Calculated properties

We ran r2SCAN on Nd3Pt2 in R-3 and found that its L* (CIELAB colour) is 79, its CIELAB a* is 1, its CIELAB b* (+ yellow, − blue) is 11 and its CIELAB chroma is 11.
We ran r2SCAN on ScNb2Ga2 in P4/mbm and found that its L* (CIELAB colour) is 73, its CIELAB a* is 2, its CIELAB b* (+ yellow, − blue) is 0.00 and its CIELAB chroma is 2.
We ran r2SCAN on tetragonal TaRhPd in I4mm, tetragonal and found that its L* (CIELAB colour) is 74, its CIELAB a* is -2, its CIELAB b* (+ yellow, − blue) is -8 and its CIELAB chroma is 9.
When tetragonal MgPd14Sb in P4/mmm, tetragonal is calculated with r2SCAN, the L* (CIELAB colour) is 84, the CIELAB a* is 0.00, the CIELAB b* (+ yellow, − blue) is 4 and the CIELAB chroma is 4.
We ran r2SCAN on hexagonal Hf6CuIn2 in P-62m, hexagonal and found that its L* (CIELAB colour) is 79, its CIELAB a* is -1, its CIELAB b* (+ yellow, − blue) is 6 and its CIELAB chroma is 6.
We ran r2SCAN on Y6In5Ga in Cmmm and found that its L* (CIELAB colour) is 82, its CIELAB a* is 0.00, its CIELAB b* (+ yellow, − blue) is -2 and its CIELAB chroma is 2.
We ran r2SCAN on tetragonal MgCuZn in P-4m2, tetragonal and found that its L* (CIELAB colour) is 87, its CIELAB a* is 4, its CIELAB b* (+ yellow, − blue) is 3 and its CIELAB chroma is 5.
We ran r2SCAN on trigonal Pu2H3Cl in P-3m1, trigonal and found that its L* (CIELAB colour) is 62, its CIELAB a* is -2, its CIELAB b* (+ yellow, − blue) is 14 and its CIELAB chroma is 14.
When orthorhombic La3Rh4Sb4 in Immm, orthorhombic is calculated with r2SCAN, the L* (CIELAB colour) is 74, the CIELAB a* is 3, the CIELAB b* (+ yellow, − blue) is 0.00 and the CIELAB chroma is 3.
We ran r2SCAN on tetragonal Sr2Cu3AgGe4 in P-4m2, tetragonal and found that its L* (CIELAB colour) is 82, its CIELAB a* is -3, its CIELAB b* (+ yellow, − blue) is 33 and its CIELAB chroma is 33.
We ran r2SCAN on IrPt3Si4 in Pm and found that its L* (CIELAB colour) is 71, its CIELAB a* is 0.00, its CIELAB b* (+ yellow, − blue) is -2 and its CIELAB chroma is 2.
When tetragonal Y2Ir3AuGa4 in P-4m2, tetragonal is calculated with r2SCAN, the L* (CIELAB colour) is 77, the CIELAB a* is 3, the CIELAB b* (+ yellow, − blue) is -3 and the CIELAB chroma is 4.